Q: What does PET-MAD-S 1.6 (machine-learned potential) give for Sc2AlN3 (Immm)?
A: The bulk modulus is 211 GPa.

Task: estimate the PET-OMat-S (machine-learned potential) result for BaLa2Zr (P-6m2).
Answer: bulk modulus 22 GPa

Q: What does MACE-MPA-0 (machine-learned potential) give for AlIn2PSb2 (P3m1)?
A: The bulk modulus is 49 GPa.

Task: estimate the PBE+D3(BJ) result for InGaSSe (P-6m2).
Answer: bulk modulus 29 GPa

Q: What does PET-OMat-S (machine-learned potential) give for VWTiC2 (R3m)?
A: The bulk modulus is 239 GPa.

Task: estimate the PBEsol result for Cd6SSe5 (P3m1).
Answer: bulk modulus 53 GPa

Q: What does PET-OMat-S (machine-learned potential) give for V2Zr3CN4 (R-3m)?
A: The bulk modulus is 237 GPa.

Task: estimate the PET-OMat-S (machine-learned potential) result for PdMn2 (P-3m1) (remark: not the ground state).
Answer: bulk modulus 77 GPa